Simulation summary

rev-vdW-DF2 predicts that SiH2CH3(a) → CH3(a) + SiH2(a) on the ruthenium (0001) surface (remark: not checked against measurements; a bond is so stretched that an adsorbate may be little more than its pieces) has a ΔE_r (each adsorbed species calculated separately) of 0.38 eV.